Computed values

PET-OMat-S (machine-learned potential) run on tetragonal CZTSe in I4̄2m, tetragonal, +4.5% shear deformation between [110] and [001] finished: E(ε) − E(0) = 5.059 meV/atom, shear component of the stress tensor = 1.500 GPa
r²SCAN run on trigonal In₉AgNi₅ in P31m, trigonal, biaxially strained by +1% in the (0001) plane (remark: doubtful) finished: E(ε) − E(0) = 2.375 meV/atom
DFT-LDA run on rhombohedral ZnHg₄Se₂Te₃ in R3m, rhombohedral, +3% shear deformation between [0001] and [11̄00] finished: E(ε) − E(0) = 1.105 meV/atom, shear component of the stress tensor = 0.385 GPa
DFT-LDA run on cubic FeBe₅ in F4̄3m, cubic, +3% uniaxial strain parallel to [001] finished: E(ε) − E(0) = 5.553 meV/atom, uniaxial stress (tension positive) = 7.812 GPa
PET-MAD-S 1.6 (machine-learned potential) run on Sr3Sb2P in P-62m, +3.6% shear strain between [1-100] and [11-20] finished: E(ε) − E(0) = 2.787 meV/atom, shear component of the stress tensor = 0.709 GPa
PET-OMat-S (machine-learned potential) run on MnAlB in C2/m, +3.6% biaxial strain in the (001) plane finished: E(ε) − E(0) = 21.17 meV/atom, average in-plane stress (tensile positive) = 8.500 GPa
GGA-PBEsol run on Pd7PbP2 in I4/mmm, -1.2% biaxial strain in the (001) plane finished: E(ε) − E(0) = 4.235 meV/atom, average in-plane stress (tensile positive) = -3.554 GPa
MACE-MPA-0 (machine-learned potential) run on monoclinic Pd₄SrBa₃Te₄ in C2, monoclinic, biaxially strained by +0.75% in the (010) plane finished: E(ε) − E(0) = 0.780 meV/atom, average in-plane stress (tensile positive) = 0.543 GPa
PET-MAD-S 1.6 (machine-learned potential) run on trigonal Al₂TaTi₃N₂ in P3̄m1, trigonal, under uniaxial strain of -1.5% in the [112̄0] direction, other dimensions fixed finished: E(ε) − E(0) = 2.719 meV/atom, uniaxial stress (tension positive) = -4.318 GPa
r²SCAN run on orthorhombic IrRuY in Imma, orthorhombic, biaxially strained by -3.6% in the (001) plane finished: E(ε) − E(0) = 32.50 meV/atom, average in-plane stress (tensile positive) = -8.458 GPa
PET-OMat-S (machine-learned potential) run on TiFe4Zn in F-43m, +1.6% biaxial strain in the (110) plane, other dimensions held finished: E(ε) − E(0) = 6.720 meV/atom, average in-plane stress (tensile positive) = 5.199 GPa
PET-OMat-S+D3(BJ) (machine-learned potential) run on trigonal WSSe in P3m1, trigonal, +1.5% biaxial (0001) strain at constant perpendicular cell length finished: E(ε) − E(0) = 6.404 meV/atom, average in-plane stress (tensile positive) = 3.613 GPa
PET-OMat-S (machine-learned potential) run on orthorhombic Pd₂Ru₃Ta₃ in Pmmm, orthorhombic, -2.25% biaxial (100) strain at constant perpendicular cell length finished: E(ε) − E(0) = 26.94 meV/atom, average in-plane stress (tensile positive) = -12.91 GPa
r2SCAN+D3(BJ) run on triclinic C₆H₃I₂NSe₃ in P1̄, triclinic, under uniaxial strain of +3% in the [010] direction, other dimensions fixed finished: E(ε) − E(0) = 0.730 meV/atom, uniaxial stress (tension positive) = 0.402 GPa
PET-MAD-S 1.6 (machine-learned potential) run on monoclinic trizinc diantimonide in C2/m, monoclinic, +2.4% biaxial (010) strain at constant perpendicular cell length finished: E(ε) − E(0) = 7.528 meV/atom, average in-plane stress (tensile positive) = 1.862 GPa
GFN1-xTB (tight binding) run on Si4GeSn3 in P3m1, -1.6% biaxial strain in the (0001) plane finished: E(ε) − E(0) = 4.734 meV/atom, average in-plane stress (tensile positive) = -1.771 GPa